Computed values

With r²SCAN ΔSCF on r²SCAN+rVV10 geometries, we obtain for a Mg atom (bonded to 6 C, and to F of the surface) of intact adsorbed MgCp2 on fluorinated monoclinic HfO2(-111) surface (18.3 F/nm²) (coverage 0.76 × 10¹⁴ cm⁻²) (remark: not checked against measurements; the surface is metastable, as it has a lower form; partly dissociated, with a bond stretched by over 18%; a bond of the surface opens) a ΔBE of Mg 2p3/2 vs. 10-fold C-coordinated Mg in gas-phase Mg(C5H5)2 of 1.10 eV, an initial-state part of the Mg 2p3/2 shift (relative to Mg bonded to 10 C in gaseous MgCp2) of 1.99 eV and a final-state (screening) part of the Mg 2p3/2 shift (relative to Mg bonded to 10 C in gaseous MgCp2) of -0.89 eV.